First-principles data

- amorphous Ga-Zn oxide (Ga:Zn = 1:5), O atom (bonded to 1 Ga and 3 Zn; 3.23 Å from the defect) at interstitial H (charge +1; as a hydroxyl; nearest metals Zn at 2.4 Å, Ga at 2.5 Å, Zn at 2.6 Å, Zn at 2.6 Å and Zn at 2.8 Å): r2SCAN meta-GGA (remark: not checked against measurements; a learned potential made the glass; includes a lasting rearrangement of the glass; without the cell's charged background, about 0.2 eV higher per unit of positive charge; with the core hole its sign may differ) initial-state O 1s core-level shift (CLS) from the mean O binding energy in the defect-free film -0.21 eV, ΔE_B(O 1s, initial state) with respect to the same site in the defect-free cell -0.08 eV
- amorphous mixed oxide of indium, gallium and zinc in the atomic proportions 1:2:1, O atom (bonded to 2 Ga and 2 Zn; 2.81 Å from the defect) at interstitial H (charge +1; as a hydroxyl; nearest metals Zn at 2.2 Å, Zn at 2.6 Å, Ga at 2.7 Å, Ga at 2.8 Å and In at 2.9 Å): r2SCAN meta-GGA (remark: not checked against measurements; a learned potential made the glass; without the cell's charged background, about 0.2 eV higher per unit of positive charge; with the core hole its sign may differ) initial-state O 1s core-level shift (CLS) from the mean O binding energy in the defect-free film -0.02 eV, ΔE_B(O 1s, initial state) with respect to the same site in the defect-free cell 0.32 eV
- a-InGaO (In:Ga = 2:1), O atom (bonded to 4 In; 3.52 Å from the defect) at interstitial H (charge +1; as a hydroxyl; nearest metals In at 2.5 Å, In at 2.7 Å, In at 2.7 Å, In at 2.8 Å and In at 2.9 Å): r2SCAN meta-GGA (remark: not checked against measurements; a learned potential made the glass; without the cell's charged background, about 0.2 eV higher per unit of positive charge; with the core hole its sign may differ) initial-state O 1s core-level shift (CLS) from the mean O binding energy in the defect-free film -0.20 eV, ΔE_B(O 1s, initial state) with respect to the same site in the defect-free cell 0.09 eV
- a-GaZnO (Ga:Zn = 5:1), O atom (bonded to 3 Ga; 3.02 Å from the defect) at an O vacancy (charge +2; the missing O was bonded to 3 Ga; nearest metals Ga at 1.8 Å, Ga at 2.0 Å, Ga at 2.4 Å, Ga at 3.2 Å and Ga at 3.2 Å): r2SCAN meta-GGA (remark: not checked against measurements; a learned potential made the glass; without the cell's charged background, about 0.2 eV higher per unit of positive charge; with the core hole its sign may differ) initial-state O 1s core-level shift (CLS) from the mean O binding energy in the defect-free film 0.07 eV, ΔE_B(O 1s, initial state) with respect to the same site in the defect-free cell 0.12 eV
- a-InZnO (In:Zn = 1:3), O atom (bonded to 4 Zn; 3.21 Å from the defect) at an O vacancy (charge 0; the missing O was bonded to 2 In and 2 Zn; nearest metals Zn at 1.8 Å, In at 2.2 Å, In at 2.2 Å, Zn at 2.4 Å and Zn at 3.1 Å): r2SCAN meta-GGA (remark: not checked against measurements; a learned potential made the glass; it may ionize in a larger cell; with the core hole its sign may differ) initial-state O 1s core-level shift (CLS) from the mean O binding energy in the defect-free film 0.30 eV, ΔE_B(O 1s, initial state) with respect to the same site in the defect-free cell 0.10 eV
- amorphous In-Ga-Zn oxide (In:Ga:Zn = 3:2:1), O atom (bonded to 3 In; 3.17 Å from the defect) at an O vacancy holding one H (charge +1; as H on metal; the missing O was bonded to 3 In and 1 Ga; nearest metals In at 2.1 Å, In at 2.3 Å, In at 2.3 Å, Ga at 2.4 Å and Ga at 3.7 Å): r2SCAN meta-GGA (remark: not checked against measurements; a learned potential made the glass; without the cell's charged background, about 0.2 eV higher per unit of positive charge; with the core hole its sign may differ) initial-state O 1s core-level shift (CLS) from the mean O binding energy in the defect-free film -1.15 eV, ΔE_B(O 1s, initial state) with respect to the same site in the defect-free cell 0.01 eV
- amorphous In-Zn oxide (In:Zn = 1:1), O atom (of a hydroxyl; neighbours In at 2.17 Å (which has 5 O), Zn at 2.18 Å (5 O), In at 2.36 Å (5 O); H at 0.985 Å; 0.98 Å from the defect) at interstitial H (charge -1; as a hydroxyl; nearest metals Zn at 2.5 Å, Zn at 2.5 Å, In at 2.6 Å, In at 2.9 Å and In at 3.1 Å): r2SCAN meta-GGA (remark: not checked against measurements; a learned potential made the glass; it may ionize in a larger cell; metals trap two of the electrons, and in HSE06 such forms are almost never as stable as charge +1; includes a lasting rearrangement of the glass; without the cell's charged background, about 0.2 eV higher per unit of positive charge; with the core hole its sign may differ) initial-state O 1s core-level shift (CLS) from the mean O binding energy in the defect-free film 0.91 eV, ΔE_B(O 1s, initial state) with respect to the same site in the defect-free cell 0.78 eV
- amorphous In-Ga oxide (In:Ga = 1:5), O atom (bonded to 3 Ga; 3.73 Å from the defect) at an O vacancy holding two H (charge 0; as two H on metals; the missing O was bonded to 3 Ga; nearest metals Ga at 2.0 Å, Ga at 2.1 Å, Ga at 2.5 Å, Ga at 3.4 Å and In at 3.5 Å): r2SCAN meta-GGA (remark: not checked against measurements; a learned potential made the glass; with the core hole its sign may differ) initial-state O 1s core-level shift (CLS) from the mean O binding energy in the defect-free film 0.39 eV, ΔE_B(O 1s, initial state) with respect to the same site in the defect-free cell -0.06 eV
- amorphous InGaZnO4 (cooled at 270 K/ps), O atom (bonded to 1 In and 2 Ga; 3.37 Å from the defect) at interstitial H (charge +1; as a hydroxyl; nearest metals Zn at 2.3 Å, Zn at 2.6 Å, In at 2.7 Å, Ga at 2.7 Å and Zn at 2.7 Å): r2SCAN meta-GGA (remark: not checked against measurements; a learned potential made the glass; without the cell's charged background, about 0.2 eV higher per unit of positive charge; with the core hole its sign may differ) initial-state O 1s core-level shift (CLS) from the mean O binding energy in the defect-free film -0.32 eV, ΔE_B(O 1s, initial state) with respect to the same site in the defect-free cell 0.06 eV
- amorphous mixed oxide of indium, gallium and zinc in the atomic proportions 3:1:1, O atom (bonded to 3 In and 1 Zn; 2.97 Å from the defect) at an O vacancy with one H 4.0 Å away (charge -1; as H on metal; the missing O was bonded to 2 In and 2 Zn; the metals nearest to the vacant site are Ga at 1.6 Å, In at 1.6 Å, Zn at 2.1 Å, Ga at 3.2 Å and Zn at 3.4 Å): r2SCAN meta-GGA (remark: not checked against measurements; a learned potential made the glass; it may ionize in a larger cell; metals trap two of the electrons, and in HSE06 such forms are almost never as stable as charge +1; without the cell's charged background, about 0.2 eV higher per unit of positive charge; with the core hole its sign may differ) initial-state O 1s core-level shift (CLS) from the mean O binding energy in the defect-free film -0.15 eV, ΔE_B(O 1s, initial state) with respect to the same site in the defect-free cell -0.27 eV
- a-InZnO (In:Zn = 2:1), O atom (bonded to 1 In and 3 Zn; 3.11 Å from the defect) at an O vacancy (charge +2; the missing O was bonded to 1 In and 3 Zn; nearest metals Zn at 1.9 Å, Zn at 2.3 Å, Zn at 2.4 Å, In at 2.5 Å and In at 3.3 Å): r2SCAN meta-GGA (remark: not checked against measurements; a learned potential made the glass; without the cell's charged background, about 0.2 eV higher per unit of positive charge; with the core hole its sign may differ) initial-state O 1s core-level shift (CLS) from the mean O binding energy in the defect-free film 0.15 eV, ΔE_B(O 1s, initial state) with respect to the same site in the defect-free cell 0.09 eV
- amorphous-phase In2O3, O atom (bonded to 4 In; 3.10 Å from the defect) at an O vacancy holding one H (charge +1; as H on metal; the missing O was bonded to 4 In; nearest metals In at 2.0 Å, In at 2.1 Å, In at 2.2 Å, In at 2.9 Å and In at 3.5 Å): r2SCAN meta-GGA (remark: not checked against measurements; a learned potential made the glass; without the cell's charged background, about 0.2 eV higher per unit of positive charge; with the core hole its sign may differ) initial-state O 1s core-level shift (CLS) from the mean O binding energy in the defect-free film 0.21 eV, ΔE_B(O 1s, initial state) with respect to the same site in the defect-free cell -0.01 eV
- amorphous mixed oxide of indium, gallium and zinc in the atomic proportions 2:3:1, O atom (bonded to 1 In, 1 Ga and 2 Zn; 3.19 Å from the defect) at interstitial H (charge -1; as a hydroxyl; nearest metals Ga at 2.4 Å, Ga at 2.8 Å, Zn at 2.8 Å, In at 2.9 Å and In at 3.1 Å): r2SCAN meta-GGA (remark: not checked against measurements; a learned potential made the glass; it may ionize in a larger cell; metals trap two of the electrons, and in HSE06 such forms are almost never as stable as charge +1; includes a lasting rearrangement of the glass; without the cell's charged background, about 0.2 eV higher per unit of positive charge; with the core hole its sign may differ) initial-state O 1s core-level shift (CLS) from the mean O binding energy in the defect-free film -0.01 eV, ΔE_B(O 1s, initial state) with respect to the same site in the defect-free cell -0.08 eV
- a-InGaO (In:Ga = 3:1), O atom (bonded to 3 In; 3.05 Å from the defect) at interstitial H (charge +1; as a hydroxyl; nearest metals Ga at 2.4 Å, In at 2.6 Å, In at 2.7 Å, In at 3.4 Å and In at 3.6 Å): r2SCAN meta-GGA (remark: not checked against measurements; a learned potential made the glass; without the cell's charged background, about 0.2 eV higher per unit of positive charge; with the core hole its sign may differ) initial-state O 1s core-level shift (CLS) from the mean O binding energy in the defect-free film -0.27 eV, ΔE_B(O 1s, initial state) with respect to the same site in the defect-free cell 0.09 eV
- a-InZnO (In:Zn = 1:2), O atom (bonded to 1 In and 3 Zn; 3.47 Å from the defect) at interstitial H (charge +1; as a hydroxyl; nearest metals Zn at 2.3 Å, Zn at 2.5 Å, In at 2.7 Å, In at 2.7 Å and In at 2.7 Å): r2SCAN meta-GGA (remark: not checked against measurements; a learned potential made the glass; without the cell's charged background, about 0.2 eV higher per unit of positive charge; with the core hole its sign may differ) initial-state O 1s core-level shift (CLS) from the mean O binding energy in the defect-free film 0.24 eV, ΔE_B(O 1s, initial state) with respect to the same site in the defect-free cell 0.06 eV
- amorphous In-Ga-Zn oxide (In:Ga:Zn = 1:1:2), O atom (bonded to 2 Ga and 2 Zn; 3.76 Å from the defect) at an O vacancy with one H 4.8 Å away (charge -1; as H on metal; the missing O was bonded to 1 In and 2 Zn; the metals nearest to the vacant site are In at 1.4 Å, Zn at 2.0 Å, Zn at 2.5 Å, Zn at 3.1 Å and Zn at 3.3 Å): r2SCAN meta-GGA (remark: not checked against measurements; a learned potential made the glass; metals trap two of the electrons, and in HSE06 such forms are almost never as stable as charge +1; without the cell's charged background, about 0.2 eV higher per unit of positive charge; with the core hole its sign may differ) initial-state O 1s core-level shift (CLS) from the mean O binding energy in the defect-free film 0.82 eV, ΔE_B(O 1s, initial state) with respect to the same site in the defect-free cell 0.04 eV
- a-InGaO (In:Ga = 1:1), O atom (bonded to 1 In and 2 Ga; 2.12 Å from the defect) at an O vacancy holding one H (charge +1; as H on metal; the missing O was bonded to 3 Ga; nearest metals Ga at 1.7 Å, Ga at 2.0 Å, Ga at 2.3 Å, Ga at 3.3 Å and In at 3.5 Å): r2SCAN meta-GGA (remark: not checked against measurements; a learned potential made the glass; without the cell's charged background, about 0.2 eV higher per unit of positive charge; with the core hole its sign may differ) initial-state O 1s core-level shift (CLS) from the mean O binding energy in the defect-free film -0.10 eV, ΔE_B(O 1s, initial state) with respect to the same site in the defect-free cell 0.22 eV
- amorphous In-Ga-Zn oxide (In:Ga:Zn = 10:1:1), O atom (bonded to 4 In; 2.84 Å from the defect) at an O vacancy (charge +2; the missing O was bonded to 3 In and 1 Ga; nearest metals Ga at 2.0 Å, In at 2.3 Å, In at 2.4 Å, In at 2.9 Å and In at 3.5 Å): r2SCAN meta-GGA (remark: not checked against measurements; a learned potential made the glass; includes a lasting rearrangement of the glass; without the cell's charged background, about 0.2 eV higher per unit of positive charge; with the core hole its sign may differ) initial-state O 1s core-level shift (CLS) from the mean O binding energy in the defect-free film 0.01 eV, ΔE_B(O 1s, initial state) with respect to the same site in the defect-free cell 0.20 eV
- amorphous In-Ga-Zn oxide (In:Ga:Zn = 3:1:2), O atom (bonded to 2 In and 2 Zn; to 3 In and 1 Zn without the defect; 2.24 Å from the defect) at interstitial H (charge -1; as H on metal; nearest metals Zn at 1.7 Å, In at 1.8 Å, In at 2.8 Å, In at 2.8 Å and Ga at 3.4 Å): r2SCAN meta-GGA (remark: not checked against measurements; a learned potential made the glass; usually not the lowest form at this charge; without the cell's charged background, about 0.2 eV higher per unit of positive charge; with the core hole its sign may differ) initial-state O 1s core-level shift (CLS) from the mean O binding energy in the defect-free film -0.13 eV, ΔE_B(O 1s, initial state) with respect to the same site in the defect-free cell -0.29 eV
- amorphous mixed oxide of indium, gallium and zinc in the atomic proportions 5:1:6, O atom (bonded to 1 In and 3 Zn; 2.86 Å from the defect) at interstitial H (charge -1; as H on metal; nearest metals Zn at 1.7 Å, In at 1.9 Å, Zn at 2.2 Å, Zn at 3.3 Å and In at 3.5 Å): r2SCAN meta-GGA (remark: not checked against measurements; a learned potential made the glass; usually not the lowest form at this charge; without the cell's charged background, about 0.2 eV higher per unit of positive charge; with the core hole its sign may differ) initial-state O 1s core-level shift (CLS) from the mean O binding energy in the defect-free film 0.01 eV, ΔE_B(O 1s, initial state) with respect to the same site in the defect-free cell 0.08 eV
- amorphous-phase Ga2O3, O atom (bonded to 3 Ga; 3.32 Å from the defect) at an O vacancy holding two H (charge 0; as two H on metals; the missing O was bonded to 3 Ga; nearest metals Ga at 1.8 Å, Ga at 1.9 Å, Ga at 2.0 Å, Ga at 2.8 Å and Ga at 3.2 Å): r2SCAN meta-GGA (remark: not checked against measurements; a learned potential made the glass; with the core hole its sign may differ) initial-state O 1s core-level shift (CLS) from the mean O binding energy in the defect-free film -0.31 eV, ΔE_B(O 1s, initial state) with respect to the same site in the defect-free cell 0.01 eV
- a-InGaO (In:Ga = 1:2), O atom (bonded to 1 In and 3 Ga; 3.90 Å from the defect) at an O vacancy (charge 0; the missing O was bonded to 3 In and 1 Ga; nearest metals In at 1.7 Å, Ga at 2.1 Å, In at 2.3 Å, In at 2.4 Å and Ga at 3.0 Å): r2SCAN meta-GGA (remark: not checked against measurements; a learned potential made the glass; with the core hole its sign may differ) initial-state O 1s core-level shift (CLS) from the mean O binding energy in the defect-free film 0.51 eV, ΔE_B(O 1s, initial state) with respect to the same site in the defect-free cell 0.21 eV
- amorphous Ga-Zn oxide (Ga:Zn = 2:1), O atom (bonded to 2 Ga and 1 Zn; 3.07 Å from the defect) at interstitial H (charge -1; as a hydroxyl; nearest metals Ga at 2.3 Å, Zn at 2.4 Å, Ga at 2.5 Å, Ga at 2.5 Å and Zn at 2.7 Å): r2SCAN meta-GGA (remark: not checked against measurements; a learned potential made the glass; metals trap two of the electrons; includes a lasting rearrangement of the glass; without the cell's charged background, about 0.2 eV higher per unit of positive charge; with the core hole its sign may differ) initial-state O 1s core-level shift (CLS) from the mean O binding energy in the defect-free film -0.12 eV, ΔE_B(O 1s, initial state) with respect to the same site in the defect-free cell 0.51 eV
- amorphous mixed oxide of indium, gallium and zinc in the atomic proportions 1:4:1, O atom (bonded to 2 In, 1 Ga and 1 Zn; 3.21 Å from the defect) at interstitial H (charge -1; as H on metal; nearest metals In at 1.9 Å, Ga at 1.9 Å, Zn at 2.6 Å, Ga at 2.8 Å and Zn at 3.1 Å): r2SCAN meta-GGA (remark: not checked against measurements; a learned potential made the glass; usually not the lowest form at this charge; includes a lasting rearrangement of the glass; without the cell's charged background, about 0.2 eV higher per unit of positive charge; with the core hole its sign may differ) initial-state O 1s core-level shift (CLS) from the mean O binding energy in the defect-free film 0.51 eV, ΔE_B(O 1s, initial state) with respect to the same site in the defect-free cell -0.01 eV